Simulation summary

orthorhombic Mo2C (No. 60), Pd impurity, chemical potentials bounded by the elemental phases or spontaneous vacancy formation, competing compounds not considered; PBEsol on r2SCAN geometries (remark: not checked against measurements); equilibrium activation energy for diffusion by the interstitial mechanism, relative to its most stable site (Mo-rich limit) 4.65 eV; equilibrium activation energy for diffusion by the interstitial mechanism, relative to its most stable site (C-rich limit) 4.95 eV